Computed values

formula	method	remark	length of the breaking Mo-N bond in the transition state [Å]	magnitude of the TS imaginary frequency with the slab atoms held fixed [cm-1]	q_ads(TS), net Bader charge [e]	ZPE(TS) − ZPE(reactant state) [eV]
fragmentation of surface-bound Mo(NH)(OH)Cl into surface-bound Mo(OH)Cl and NH on the (001) face of beta-Mo2N terminated by molybdenum and nitrogen	rev-vdW-DF2	a much lower path may exist	2.56	122	-1.23	-0.03